Calculations on the Al 2p XPS peak of B2 NiAl (reference: aluminium, in space group 225) with DFT-r2SCAN yield a binding energy relative to the Fermi level of 72.41 eV, a core-level binding energy shift of -0.29 eV, an initial-state core-level shift of -0.73 eV and a final-state relaxation component of ΔBE of 0.44 eV.
With DFT-r2SCAN, we obtain for the Si 2p XPS peak of Y2Rh12Si7 (space group P-3) (reference: silicon, in space group 227) a binding energy relative to the Fermi level of 98.86 eV, a core-level binding energy shift of 0.07 eV, an initial-state core-level shift of 0.23 eV and a final-state relaxation component of ΔBE of -0.16 eV.